Formula	Symmetry	System	Functional	Remark	Result
beta-Si3N4	P63/m	C on Si's site next to Ti on Si's site, net spin 1 μB at charge -1 and 0 μB at charge -2, in a metastable form at charge -2	r2SCAN	it has rearranged away from the named sites; a lower electronic state was found; one vibration describes it poorly; such barriers missed their lab check, and real ones can be far lower	classical capture barrier from the configuration-coordinate curves (electron capture at charge -1) 0.00 eV; Marcus capture barrier (electron capture at charge -1) 0.00 eV; Marcus capture barrier (hole capture at charge -2) 0.75 eV
organosilicate glass (SiCOH) with 25% of the bridging O atoms replaced by CH2 (Si32C16O48H32 supercell)	-	reaction Si-C + CH3OH → Si-OCH3 + H-C of one molecule with one Si-C bond, for one 1.86 Å Si–C bond selected for low transition-state energy, attacked Si coordinated by 3 O and 1 C, leaving C by 2 H and 2 Si, at 108°, 111° and 114° to the breaking bond	rev-vdW-DF2 on r2SCAN+rVV10 geometries	barely checked against measurements; the glass is a bond-switching model; probably about 0.2 eV too low, to judge by coupled cluster on molecules	transition-state energy (relative to the free gas and the empty glass) 1.43 eV; activation barrier (from the molecule's lowest state beside the bond) 1.82 eV
Al8SbAs7	F-43m	F on Sb's site, an ordered alloy	r2SCAN	-	distance from the F atom to its nearest neighbour, Al (charge +2) 1.91 Å; displacement of the F atom from the lattice site (charge +2) 0.90 Å; distance from the F atom to its nearest neighbour, Al (charge 0) 1.87 Å; displacement of the F atom from the lattice site (charge 0) 1.28 Å
amorphous SiO2 with 1.4 free OH per nm²	-	etch step (*O)SiF3 + HF(g) + HF(g) → *OH + HF(g) + SiF4(g) (HF breaking the last Si-O back bond, with a second HF as the proton's relay; once the site has reacted with 2 HF), at the Si that starts bonded to F at 1.56, F at 1.57, F at 1.58 and O at 1.59 Å, whose 1.59 Å bond breaks, 1.45 nm² cell	r2SCAN+rVV10	one patch of a glass that a learned potential made; one site of one small amorphous model; the surface is metastable, as it has a lower form	zero-point correction to the activation barrier (from the adsorbed state) -0.07 eV; zero-point correction to the transition-state energy (relative to the separated reactants) 0.08 eV; zero-point correction to the co-adsorption energy of both molecules before reaction 0.15 eV; zero-point correction to the reaction energy (from the separated reactants to the separated products) 0.05 eV
gallium zinc oxide (amorphous, 1 Ga per 1 Zn)	-	O atom (bonded to 1 Ga and 2 Zn; to 1 Ga and 3 Zn without the defect; 2.84 Å from the defect) at an O vacancy holding two H (charge +2; as one H on metal and a hydroxyl; the missing O was bonded to 2 Ga and 1 Zn; nearest metals Ga at 1.8 Å, Zn at 2.2 Å, Ga at 2.9 Å, Zn at 3.1 Å and Ga at 3.2 Å)	LAK on r2SCAN geometries	such values missed their lab check; a learned potential made the glass	quadrupole coupling C_Q of ¹⁷O 4.70 MHz
hydroxylated m-ZrO2(-111) at a bridging OH coverage of 4.5 nm⁻²	-	C atom (bonded to H, C and N; one of 2 alike) of intact adsorbed 1,3-dimethylimidazol-2-ylidene, at a coverage of 0.75/nm²	PBEsol ΔSCF on r2SCAN+rVV10 geometries	not checked against measurements; a bond of the surface opens	core-level C 1s binding-energy shift (relative to C bonded to H, C and N in gaseous IMe) -0.06 eV
AlN(10-10) passivated with one NH2 group on every outermost Al and one H atom on every outermost N	-	band of the Al-N stretch of NH bonded to Al and Hf (one mode per cell) at the reacting site after the step N-H* + Hf(NMe2)4 → N-Hf(NMe2)3* + HNMe2, 0.9 nm² surface cell	rev-vdW-DF2	the product may have lower forms	harmonic wavenumber 797 cm-1
the aqueous equilibrium [Sc(H2PO4)(H2O)5]²⁺ ⇌ [Sc(HPO4)(H2O)5]⁺ + H⁺	-	ligand, in any protonation state: phosphate	r2SCAN-D4/SMD//B3LYP-D4 with no outer waters and a literature proton hydration energy	the same calculation in ωB97M-V/SMD missed its lab check; the method's mean absolute error on like measurements is 4.0 log units	pKa at 25 °C 0.1
fluorinated monoclinic HfO2(-111), with 18.3 F per nm², then modified (O replaced by 2 F: 2.3 per nm²)	-	recoil ejection of HfF2 from the surface, kick along the outward normal to the group HfF2 as a whole, which has 5 Hf-F bonds to the surface and whose Hf lies 1.52 Å below the highest atom, 1.31 nm² cell at 0 K	PBEsol on r2SCAN geometries	not checked against measurements	frozen-atom removal energy (to take neutral HfF2 far away with every atom frozen) 14.78 eV
gaseous ZrF4(AsH3)	-	name: (arsine)tetrafluorozirconium	CCSD(T)//ωB97X-D3(BJ)	not checked against measurements	vertical ionization energy 11.48 eV; adiabatic ionization energy (the cation is in loosely held pieces) 9.57 eV; adiabatic electron affinity (the anion is in loosely held pieces) 0.44 eV; anion vertical detachment energy (the anion is in loosely held pieces) 2.04 eV
P-4m2 Si3Ge with 1.9×10²⁰ Al atoms/cm³ occupying 0.521% of the Si positions	-	ordered alloy, periodic neutral dopants, 2Si+2Ge neighbor site, undoped r2SCAN lattice parameters, site sym. mm2, w/o SOC	r2SCAN	the same calculation in HSE06 missed its lab check; another form is close in energy, and other methods may prefer it	optical effective mass along c (undoped host with as many holes in rigid bands) 0.312 m_e; optical effective mass perpendicular to c (undoped host with as many holes in rigid bands) 0.317 m_e
layered hexagonal (held flat) AlN with Si on 6.25% of the cation sites and compensating vacancies on 2.08% of the cation sites	-	clamped to the wurtzite phase's (0001) plane at 0% biaxial strain, one quasi-random Al44Si3N48 cell	PBEsol	not checked against measurements	energy relative to the wurtzite film 370.3 meV per formula unit
otherwise clean 2×1-reconstructed Ge(001) under an in-plane strain of −3.0%	-	reaction BH2* → BH* + H* (decomposition of an adsorbed fragment; the group's H moves to a surface Ge atom that is two bonds from its site, and its B atom bonds to a surface Ge atom that is bonded to its site) at the two atoms of one dimer (Ge-BH2 and Ge-H), 2.41 nm² supercell	RPBE//r2SCAN+rVV10	not checked against measurements; the surface rearranged as it relaxed	reaction energy (to the product, at the best site found) -0.03 eV
N2/hydroxylated bixbyite In2O3(111), bridging OH density 3.4 nm⁻²	-	coverage 0.56 × 10¹⁴ cm⁻², molecular state	r2SCAN+rVV10	-	net Bader charge on the adsorbate -0.01 e; vacuum level shift on adsorption -0.02 eV
Ti on the Co site at the Σ11 (113)[1-10] symmetric tilt grain boundary in fluorite CoSi2	-	solute concentration at the boundary of 1 atom/0.94 nm²	r2SCAN	not checked against measurements; the host has moments that may be an artifact; the fracture surfaces are metastable	free-surface segregation energy from its most stable form, off the lattice sites beside an empty Co site, in bulk CoSi2 (negative if bound) (solute left where the cleavage finds it) -1.94 eV
p(2×1)-O/Mo(110) (0.5 ML, threefold hollow)	-	C atom (in C2H6N; bonded to 3 H and N; C-N 1.46 Å) of reacted Ta(NMe2)5 (split into C8H24N4Ta (on Mo and O) and C2H6N (on Mo)), at a coverage of 0.89/nm²	RPBE ΔSCF on r2SCAN+rVV10 geometries	not checked against measurements; other products may be lower	core-level C 1s binding-energy shift (relative to C bonded to 3 H and N in gaseous Ta(NMe2)5, after adding the adsorbate-free surface's work function) -0.42 eV
the gas-phase dissociation Co(CO)(NO)(NMe3) → Co(CO)(NMe3) + NO	-	-	B2GP-PLYP-D3(BJ)//ωB97X-D3(BJ)	not checked against measurements; spin-contaminated; an electronic state is unsure	bond dissociation energy at 0 K 1.52 eV
Al(CH3)2–H bond-breaking step AlH(CH3)2* → Al(CH3)2* + H* on Al-terminated Al3Ta(110) with 3.6 N(CH3)2 nm⁻² preadsorbed	-	supercell area of 1.4 nm²	harmonic transition-state theory on rev-vdW-DF2	this method missed its lab check on clean surfaces' barriers; the layer rearranges into a higher form than its reference, and a lower one may exist	log10 of the backward rate constant in s⁻¹ (300 °C, per site at unit coverages) 7.0
La on Si's site near the interface of nitrided SiO2 on the polar faces of 4H-SiC	-	depth 2.9 Å into 4H-SiC measured from interface 1, the (0001) Si face of 4H-SiC facing nitrided SiO2	TASK	one site in one model	transition level above valence band of 4H-SiC (0/-1) 0.77 eV
exit-channel complex of the gas-phase protolysis IrF6 + CH3C(O)OH ⟶ Ir(CH3C(O)O)F5 + HF	-	quartet PES	ωB97X-D3(BJ)	-	H-F distance (bond that the reaction forms) 0.95 Å; H-F Mayer bond order (bond that the reaction forms) 0.89
bare Al(111)	-	surface Al atom (bonded to H and 9 Al; level with the adsorbate-free surface's top heavy atom) beside the adsorbed product of the step OMe* → H2C=O* + H* (earlier: OMe is adsorbed alone), coverage 0.91 per nm²	PBEsol ΔSCF on r2SCAN+rVV10 geometries	its lab check passed, but had no case like this; the product may have lower forms	core-level Al 2p3/2 binding energy (from the Fermi level, calibrated to one measured line) 72.78 eV; core-level Al 2p3/2 binding-energy shift (relative to the substrate's own line) 0.14 eV
the gas-phase oxidative addition RhCl(CO) + Cl2 → RhCl3(CO)	-	-	ωB97M-V//ωB97X-D3(BJ)	this method missed its lab check on activation energies; DFT didn't confirm the whole path; spin-contaminated; a lower saddle may exist; part of the path wasn't followed, so the barrier may be higher	transition-state enthalpy at 298 K (relative to the separated reactants, singlet path) -48.0 kJ/mol
alpha-aluminum oxide	R-3c	(H_i + Y_Al) complex, charge 0, spin 1/2, about C1 symmetry, nucleus: O with 3 Al at 1.83 to 1.96 Å, 1 H at 2.00 Å and 1 Y at 2.07 Å, 2.0 Å from the atom with the most spin	r2SCAN on HSE06 geometries	this charge is never the stable one	quadrupole coupling eQVzz/h of ¹⁷O 3.26 MHz; net spin on the atom (in its Voronoi cell) 0.047 electrons
β-Ga2O3 (C2/m) with substitutional Se_Ga at a concentration of 1.6×10²¹ cm⁻³ (4.17% of Ga sites)	-	neutral dopant in a periodic supercell, site coordinated by 4 O, undoped r2SCAN lattice parameters, C_s site symmetry, without SOC	r2SCAN	not checked against measurements; another form is close in energy, and other methods may prefer it	shift on doping of the lowest level into which the conduction band edge splits (minority spin) -2.338 eV; spectral weight of the lowest level into which the conduction band edge splits (minority spin) 15 %; shift on doping of the second-lowest level into which the conduction band edge splits (minority spin) 0.294 eV; spectral weight of the second-lowest level into which the conduction band edge splits (minority spin) 79 %
bare NiSi (010) substrate (Pnma axes, b < a, c)	-	surface Ni atom (bonded to 4 Si, and to Zr of the adsorbate; 0.1 Å below the adsorbate-free surface's top heavy atom) beside intact adsorbed Zr(NMe2)4, at a coverage of 0.44/nm²	PBEsol ΔSCF on r2SCAN+rVV10 geometries	its lab check passed, but had no case like this; the thin slab distorts; the surface is metastable, as it has a lower form; partly dissociated, with a bond stretched by over 18%; its calibration, in a metal, may not carry over	core-level Ni 2p3/2 binding energy (from the Fermi level, calibrated to one measured line) 853.06 eV
CH3CH(CH3)NCCH3* → CH3C(CH3)NCCH3* + H* on the Al-terminated NiAl(100) surface	-	-	RPBE//rev-vdW-DF2	-	activation barrier from the adsorbed reactant 0.97 eV
the aqueous cleavage of the Zn-O bond of Zn(OH)(H2O)2-OZn(OH)(H2O)2 (a cluster model of an oxide of In, Ga, Zn or Sn, such as IGZO or ITO) by H2PO4⁻	-	3 further explicit waters, etchant at 1 mol/L, a path on which the metal first binds the new group	r2SCAN-D4/SMD//B3LYP-D4	this method missed its lab check; the metal has fewer neighbors than in many solids, so may react far more easily than its film; the metal may hold too few waters; ωB97M-V's barriers on metals are below measured ones; forms with a further bridge, which can be much lower, were left out	Gibbs energy barrier at 25 °C (largest rise from the reactants or any minimum reached first) 18.5 kJ/mol; log10 of the Eyring rate per bond in s⁻¹ (25 °C, 1 mol/L of etchant) 9.6
V_O–N pair near the orthorhombic HfO2(100)/amorphous SiO2 heterointerface	-	orthorhombic HfO2 side, distance to interface 1 = 0.7 Å	HSE06	one site in one model; the defect moves or rebonds away from this site	net spin moment (charge state +3) 0.00 μB; length of the N atom's shortest bond, to O (charge state +3) 1.421 Å; intrinsic atomic orbital (IAO) charge of the N atom (charge state +3) -0.15 e
Ru(Me-amd)(CO) adsorbed on Al/Ru-terminated RuAl(110)	-	Me-amd: N,N'-dimethylacetamidinate	rev-vdW-DF2	-	longest C-N bond length within the adsorbate 1.48 Å; longest Ru-C bond length within the adsorbate 2.38 Å; C-C bond length within the adsorbate 1.52 Å; Ru-N bond length within the adsorbate 2.09 Å; C-O bond length within the adsorbate 1.25 Å
rock-salt magnesia	-	Mn_Mg, spin-polarized, total moment 4 μB at charge state +1 and 5 μB at charge state 0	r2SCAN	such energies were too low in their lab check	vertical emission energy if radiative (electron capture at charge +1) 1.80 eV; vertical photoionization energy (electron release from charge 0) 4.91 eV; vertical emission energy if radiative (hole capture at charge 0) 0.78 eV; vertical photoionization energy (hole release from charge +1) 3.89 eV
HfZrO4	Pc	C on O's site, on the O site with 2 Hf + 2 Zr neighbours at a mean 2.19 Å, net spin 1 μB at charge +3 and 0 μB at charge +2	HISS	it has rearranged away from the named sites; such values missed their lab check	vertical emission energy if radiative (electron capture at charge +3) 1.72 eV; vertical photoionization energy (electron release from charge +2) 4.15 eV
indium zinc oxide (amorphous, 2 In per 1 Zn)	-	random O atom, defectless	r2SCAN with half a core hole	such values missed their lab check; a learned potential made the glass	onset of the O K-edge absorption (where the cross-section reaches 0.25 Mb, with 1 eV broadening, calibrated to ZnO's measured peak, mean over 64 sites) 531.40 eV; onset of the O K-edge absorption (where the cross-section reaches 0.25 Mb, with 1 eV broadening, calibrated to ZnO's measured peak, lowest of 64 sites) 530.70 eV; onset of the O K-edge absorption (where the cross-section reaches 0.25 Mb, with 1 eV broadening, calibrated to ZnO's measured peak, highest of 64 sites) 532.73 eV; scatter (1σ) of the onset of the O K-edge absorption (over 64 sites) 0.35 eV; onset of the O K-edge absorption (where the cross-section reaches 0.25 Mb, with 1 eV broadening, calibrated to ZnO's measured peak, mean over the 4 sites where it's bonded to 2 In and 1 Zn) 530.90 eV; onset of the O K-edge absorption (where the cross-section reaches 0.25 Mb, with 1 eV broadening, calibrated to ZnO's measured peak, mean over the 9 sites where it's bonded to 2 In and 2 Zn) 531.48 eV